- anatase TiO2 with 2 La for Ti and 1 W for Ti in 8 formula units, lowest arrangement found, stress-free, space group P1, the ideal anatase cell's axes a ≤ b: PBEsol on r2SCAN+rVV10 geometries (remark: not checked against measurements; the anatase cell is probably only metastable; the anatase cell is partly reconstructed) mean Z*aa(W) 8.44 e, average Born effective charge of W along the b axis 6.29 e, mean Born effective charge Z*cc of W 6.22 e, average Born effective charge of O along the b axis -2.50 e